Simulation summary

According to HSE06 + SOC, In0.375Ga0.625As/In0.8125Ga0.1875P on In0.375Ga0.625As(001) has a barrier height for electrons going from In0.375Ga0.625As to In0.8125Ga0.1875P of 0.321 eV, a barrier height for holes going from In0.375Ga0.625As to In0.8125Ga0.1875P of 0.441 eV, a computed bandgap of In0.375Ga0.625As of 0.743 eV and a computed bandgap of In0.8125Ga0.1875P of 1.51 eV. According to r2SCAN+rVV10, tetragonal TaO2(110)/bcc W(110) has a work of interfacial separation of 2.97 J m⁻², a closest atomic contact across the interface of 2.00 Å and a contact potential difference (CPD) of -1.12 eV. At the r2SCAN+rVV10 with HSE06 band edges level, the cubic Na2Se(110)/cubic CeO2(110) heterojunction shows a barrier height for holes going from Na2Se to CeO2 of 1.81 eV and a barrier height for electrons going from CeO2 to Na2Se of 1.28 eV. At the r2SCAN+rVV10 with HSE06 band edges level, δ-Ni2Si(100) on PbFCl-type BaHBr(001) (remark: this method failed a lab check: a barrier's change between two metals on one substrate) shows an n-SBH of 1.93 eV and a p-SBH of 2.15 eV. At the r2SCAN+rVV10 level, tetragonal Ta3B2(110)/monoclinic NbSb2(001) shows a work of interfacial separation of 3.76 J m⁻², a closest atomic contact across the interface of 2.68 Å and a contact potential difference (CPD) of 1.17 eV. At the r2SCAN+rVV10 with HSE06 band edges level, the β-ZrMo2O8(001)/tetragonal BaTiO3(110) heterojunction shows a barrier height for holes going from ZrMo2O8 to BaTiO3 of -1.28 eV and a barrier height for electrons going from BaTiO3 to ZrMo2O8 of -0.237 eV. At the r2SCAN+rVV10 with HSE06 band edges level, the tetragonal AlInP2(100) [zincblende (110)]/monoclinic Nb2O5(100) heterojunction shows a barrier height for holes going from AlInP2 to Nb2O5 of 2.74 eV and a barrier height for electrons going from Nb2O5 to AlInP2 of 0.820 eV. At the r2SCAN+rVV10 with HSE06 band edges level, the cubic SnTe(100)/rhombohedral GeTe(11-20) heterojunction shows a barrier height for holes going from SnTe to GeTe of 0.398 eV and a barrier height for electrons going from GeTe to SnTe of -0.0525 eV.